Simulation summary

rVV10 run on CoSn2I6 in C2/m, on the lattice of CoPb2I6 finished: largest spin moment on one atom = 2.389 μB
r2SCAN meta-GGA run on ordered MgScMo0.5W0.5O4 in No. 12, -0.75% [010] uniaxial strain (remark: not the ground state) finished: largest spin moment on one atom = 1.592 μB, energy relative to the unstrained cell = 0.457 meV/atom, uniaxial stress, positive in tension = -1.631 GPa
rVV10 run on CdI2-type vanadium(II) iodide in No. 164, -1.5% [1-100] uniaxial strain finished: largest spin moment on one atom = 2.768 μB, energy relative to the unstrained cell = 1.170 meV/atom, uniaxial stress, positive in tension = -0.772 GPa
HSE06 hybrid DFT run on WRe3S6Te2 in No. 156 (remark: doubtful: the run may have ended in a false, metastable or unconverged electronic or spin state) finished: largest spin moment on one atom = 0.145 μB
DFT (PBEsol) run on NiPtBr6 in R-3 (remark: not the ground state) finished: largest spin moment on one atom = 1.172 μB
DFT (PBEsol) run on manganese fluorotitanate in No. 2 finished: largest spin moment on one atom = 4.285 μB
r²SCAN+rVV10 run on CuSiSO2 in No. 26, 2 GPa (remark: doubtful: the k-mesh, or the interpolation on it, may be too coarse) finished: largest spin moment on one atom = 0.257 μB
HSE06 hybrid DFT run on MgVO3 in No. 63, -3% uniaxial deformation along [001], cell otherwise fixed finished: largest spin moment on one atom = 0.778 μB, energy relative to the unstrained cell = 10.21 meV/atom, uniaxial stress, positive in tension = -8.029 GPa
HSE06 hybrid DFT run on GaPV2O8 in No. 12 finished: largest spin moment on one atom = 0.749 μB
r2SCAN meta-GGA run on AgCu2AlO4 in No. 121 finished: largest spin moment on one atom = 0.675 μB
r²SCAN+rVV10 run on ilmenite nickel titanium trioxide, +3% [1-100] uniaxial strain (remark: not the ground state) finished: largest spin moment on one atom = 1.654 μB, energy relative to the unstrained cell = 6.687 meV/atom, uniaxial stress, positive in tension = 7.216 GPa; vs expt.: unstrained NiTiO3 (trigonal, R-3): ordered moment = 2.2 μB (for Ni, 4.2 K)
HSE06 hybrid DFT run on Rb2NiBr5 in No. 107 finished: largest spin moment on one atom = 1.146 μB
r²SCANh run on SrTiF5 in No. 15, 4.5 GPa finished: largest spin moment on one atom = 0.751 μB
DFT (PBEsol) run on Cu2MnSiS3Te in No. 8 (remark: not the ground state) finished: largest spin moment on one atom = 4.053 μB
PBEsol+U run on Mg2NiO3 in No. 71, -1.5% uniaxial deformation along [100], cell otherwise fixed finished: largest spin moment on one atom = 1.747 μB, energy relative to the unstrained cell = 2.441 meV/atom, uniaxial stress, positive in tension = -5.476 GPa
DFT (PBEsol) run on Cu2TiSnO6 in No. 25 (remark: not the ground state) finished: largest spin moment on one atom = 0.671 μB